First-principles data

NbPt2Si3 in Pmc21, no. 26, Zn_Si (next to 1 Nb, 5 Pt and 2 Si), substitution level 1/12 / PBEsol / substitutional energy 1.2 eV
RuIrO4 in P-421m, no. 113, Bi_Ru, substitution level 1/4 / TPSS (remark: doubtful: it includes the strain energy of another functional's geometry) / substitutional energy 1.3 eV
Si3C in R3m, no. 160, As_Si (next to 3 C), substitution level 1/21 / PET-OMAD-S (machine-learned potential) / substitutional energy 1.7 eV
K2TaNbO6 in C2, N substituting for O (site 1 of 5), 1 in 18 / WC (remark: doubtful: it includes the strain energy of another functional's geometry) / substitutional energy 4.9 eV
In2Ga3PAs4 in Cm, no. 8, Si_Ga (site 2 of 3), substitution level 1/9 / WC (remark: doubtful: it includes the strain energy of another functional's geometry) / substitutional energy 1.0 eV
Al2TaNbO8 in Cm, no. 8, Cd_Al (site 1 of 2), substitution level 1/6 / PBEsol / substitutional energy 7.6 eV
Ir4In5Ga3 in P-43m, no. 215, Sn_Ga, substitution level 1/6 / PET-OMat-S (machine-learned potential) / substitutional energy 0.0 eV
Hf5C2N3 in C2/m, no. 12, S_N (site 2 of 2), substitution level 1/9 / LDA (remark: doubtful: it includes the strain energy of another functional's geometry) / substitutional energy 2.6 eV
Cd4SeTe3 in Pmm2, no. 25, Sb_Se, substitution level 1/4 / MACE-MPA-0 (machine-learned potential) / substitutional energy 1.3 eV
CsCl-type ScAl, Ta_Sc, substitution level 1/16 / PET-MAD-S 1.6 (machine-learned potential) / substitutional energy 1.3 eV
CuAu-I-type PtMn, Fe_Mn, substitution level 1/16 / PBEsol / substitutional energy 0.3 eV
TiNbH4 in R-3m, no. 166, Mn_Ti, substitution level 1/4 / PBEsol / substitutional energy 1.7 eV
TaWN2 in P-6m2, no. 187, P_N, substitution level 1/18 / TPSS (remark: doubtful: it includes the strain energy of another functional's geometry) / substitutional energy 1.9 eV
HfTa4C5 in R-3m, Zr substituting for Hf, 1 in 4 / r²SCAN+D3(BJ) (remark: doubtful: it includes the strain energy of another functional's geometry) / substitutional energy 0.2 eV
MoSiC2 in P3m1, no. 156, N_C (site 4 of 6), substitution level 1/24 / PBEsol / substitutional energy -1.8 eV
Rb3Cr2Cl9 in P63/mmc, Ta substituting for Cr, 1 in 4 / PET-OMat-S (machine-learned potential) / substitutional energy 0.0 eV
TiCrCo4 in F-43m, no. 216, Ta_Ti, substitution level 1/4 / PET-OMat-S (machine-learned potential) / substitutional energy 0.2 eV
CoAl in R-3m, no. 166, Fe_Co, substitution level 1/16 / optB88-vdW (remark: doubtful: it includes the strain energy of another functional's geometry) / substitutional energy 0.3 eV
In3Ga4AlP8 in Pm, no. 6, Si_Ga (site 2 of 4), substitution level 1/8 / r²SCAN+D3(BJ) (remark: doubtful: it includes the strain energy of another functional's geometry) / substitutional energy 1.6 eV
L12 AuCu3 in Pm-3m, no. 221, Hg_Au, substitution level 1/8 / RPBE (remark: doubtful: it includes the strain energy of another functional's geometry) / substitutional energy 0.3 eV
SnTi2O6 in C2, Sb substituting for Ti, 1 in 8 / PBEsol (remark: doubtful) / substitutional energy 6.4 eV
Sc4InN5 in I4/m, no. 87, Al_Sc, substitution level 1/12 / PBE / substitutional energy 2.2 eV
MoSeTe in P-6m2, Bi substituting for Se, 1 in 8 / rev-vdW-DF2 / substitutional energy 1.9 eV
HgCdSTe in P-4m2, no. 115, As_S, substitution level 1/8 / PBE / substitutional energy 1.3 eV
HgZnS2 in P3m1, no. 156, In_Zn, substitution level 1/9 / BLYP+D3 (remark: doubtful: it includes the strain energy of another functional's geometry) / substitutional energy 0.4 eV
NbSiC2 in P3m1, no. 156, Ta_Nb (site 2 of 2), substitution level 1/8 / PET-OMat-S (machine-learned potential) / substitutional energy -0.3 eV
Sr2ZrTiO6 in I4/m, Ni substituting for Ti, 1 in 4 / PBE / substitutional energy 7.9 eV
HfSiC2 in P63mc, no. 186, Ga_Si, ε_biaxial = +0.8%, strain plane (0001) in the ordered-cell basis, doping level 1/8 / r2SCAN / substitutional energy 1.7 eV
NaMg4Sc in F-43m, no. 216, Ta_Sc, substitution level 1/4 / PBE (remark: doubtful: it includes the strain energy of another functional's geometry) / substitutional energy 2.9 eV
NbWMo2Se8 in Pmm2, no. 25, Sb_Se (site 1 of 4), substitution level 1/16 / rev-vdW-DF2 / substitutional energy 1.9 eV
Heusler TiRu2Al in Fm-3m, Cd substituting for Al, 1 in 8 / PET-OMat-S (machine-learned potential) / substitutional energy 3.0 eV
Au2P3 in C2/m, no. 12, As_P (3-fold site), substitution level 1/18 / PBEsol / substitutional energy 0.2 eV